Computed values

Crystal	Symmetry	Case	Functional	Remark	Result
Au8AgZn6	R-3	(0001) surface, 10.6 Å film	HSE06	-	density of states N(E) averaged over approximately E_F ± 0.2 eV 0.246 states/eV per atom
Ca2Pd2Bi (010)	No. 15	d_slab = 11.3 Å	PBEsol	-	density of states N(E) averaged over approximately E_F ± 0.2 eV 0.442 states/eV per atom
RhZnSb (110)	No. 216	d_slab = 17.1 Å	LDA	-	density of states N(E) averaged over approximately E_F ± 0.2 eV 0.606 states/eV per atom
VMo5	No. 65	-	PBEsol	-	density of states N(E) averaged over approximately E_F ± 0.2 eV 0.538 states/eV per atom
Pt5PdGe2Si (010)	No. 38	d_slab = 22.8 Å	PBEsol	-	density of states N(E) averaged over approximately E_F ± 0.2 eV 0.252 states/eV per atom
Sc3FeIn3Ge2 (10-10)	No. 189	d_slab = 6.1 Å	r2SCAN	-	density of states N(E) averaged over approximately E_F ± 0.2 eV 0.361 states/eV per atom; spin polarization near the Fermi level -7.44 %; highest spin magnetic moment among all atomic sites 2.392 μ_B
NbV4W5	P4/mmm	-	vdW-DF2	-	density of states N(E) averaged over approximately E_F ± 0.2 eV 0.770 states/eV per atom
ScRh2Si2	I4/mmm	(100) surface, 5.9 Å film	PBEsol	-	density of states N(E) averaged over approximately E_F ± 0.2 eV 0.527 states/eV per atom
Sc5RhGa4	P4/mmm	-	r2SCAN-L	doubtful	density of states N(E) averaged over approximately E_F ± 0.2 eV 0.446 states/eV per atom
Ti3RuZn2	P4/mmm	(101) surface, 8.8 Å film	WC	-	density of states N(E) averaged over approximately E_F ± 0.2 eV 0.888 states/eV per atom
TiVCrMn (110)	No. 216	d_slab = 8.2 Å	PBEsol	-	density of states N(E) averaged over approximately E_F ± 0.2 eV 1.292 states/eV per atom
HfAs (001)	No. 63	d_slab = 10.9 Å	HSE06	-	density of states N(E) averaged over approximately E_F ± 0.2 eV 0.307 states/eV per atom
BaAu2 (110)	No. 141	d_slab = 4.7 Å	EV93	doubtful: the k-mesh, or the interpolation on it, may be too coarse	density of states N(E) averaged over approximately E_F ± 0.2 eV 0.309 states/eV per atom
FeCo4Ni7 (001)	No. 2	d_slab = 18.0 Å	HSE03	-	density of states N(E) averaged over approximately E_F ± 0.2 eV 0.246 states/eV per atom; spin polarization near the Fermi level -0.44 %; highest spin magnetic moment among all atomic sites 3.378 μ_B
Sr3Mg2Zn7 (100)	No. 12	d_slab = 14.0 Å	HSE06	-	density of states N(E) averaged over approximately E_F ± 0.2 eV 0.495 states/eV per atom
Ni7Cu2 (10-10)	No. 189	d_slab = 5.9 Å	BEEF-vdW	-	density of states N(E) averaged over approximately E_F ± 0.2 eV 1.567 states/eV per atom; spin polarization near the Fermi level -77.27 %; highest spin magnetic moment among all atomic sites 0.740 μ_B
Cr2Mn3Al	No. 123	-	HSE06	-	density of states N(E) averaged over approximately E_F ± 0.2 eV 0.253 states/eV per atom
Cu8Se	No. 139	-	r2SCAN	-	density of states N(E) averaged over approximately E_F ± 0.2 eV 0.301 states/eV per atom
Mg6Y2Zr (11-20)	No. 191	d_slab = 8.9 Å	PBEsol	-	density of states N(E) averaged over approximately E_F ± 0.2 eV 1.197 states/eV per atom
NiCu (100)	No. 62	d_slab = 7.0 Å	PBEsol	-	density of states N(E) averaged over approximately E_F ± 0.2 eV 1.246 states/eV per atom; spin polarization near the Fermi level -65.37 %; highest spin magnetic moment among all atomic sites 0.590 μ_B
Pd2ZnIn	Fm-3m	-	r2SCAN+D3(BJ)	-	density of states N(E) averaged over approximately E_F ± 0.2 eV 0.340 states/eV per atom; Fermi velocity averaged over the Fermi surface 10.45 10⁵ m/s
Ta3MoSi2 (110)	No. 42	d_slab = 8.7 Å	HSE12s+SOC	-	density of states N(E) averaged over approximately E_F ± 0.2 eV 0.382 states/eV per atom
HfCu2 (11-20)	No. 191	d_slab = 8.4 Å	HSE03	doubtful	density of states N(E) averaged over approximately E_F ± 0.2 eV 0.607 states/eV per atom
Y2PtIn (110)	No. 123	d_slab = 5.0 Å	r2SCAN	-	density of states N(E) averaged over approximately E_F ± 0.2 eV 0.832 states/eV per atom
YRh2GaSi (100)	No. 129	d_slab = 6.1 Å	HSE06	-	density of states N(E) averaged over approximately E_F ± 0.2 eV 0.295 states/eV per atom
Mo2CoNi2Si4	P-3m1	-	optB88-vdW	-	density of states N(E) averaged over approximately E_F ± 0.2 eV 1.011 states/eV per atom
Pt2ZnGe2	-	slab cut parallel to the (11-20) plane, ≈9-Å-thick layer with the outermost Pt substituted by Ag, indices in the ordered crystal's lattice basis	HSE06	-	density of states N(E) averaged over approximately E_F ± 0.2 eV 0.330 states/eV per atom
Zr2S3 (010)	No. 12	d_slab = 21.4 Å	PBEsol	-	density of states N(E) averaged over approximately E_F ± 0.2 eV 0.374 states/eV per atom
Nb2Ir2In (100)	No. 127	d_slab = 3.8 Å	LDA	-	density of states N(E) averaged over approximately E_F ± 0.2 eV 0.995 states/eV per atom
AgZn2Ga	P4/mmm	(110) surface, 4.8 Å film	r2SCAN+D4+SOC	-	density of states N(E) averaged over approximately E_F ± 0.2 eV 0.265 states/eV per atom
Mn2Zr2CGe2	No. 139	-	HSE03	-	density of states N(E) averaged over approximately E_F ± 0.2 eV 0.339 states/eV per atom; spin polarization near the Fermi level -37.47 %; highest spin magnetic moment among all atomic sites 3.439 μ_B
Mg4PtSi2 (11-20)	No. 166	d_slab = 8.8 Å	r2SCAN	-	density of states N(E) averaged over approximately E_F ± 0.2 eV 0.426 states/eV per atom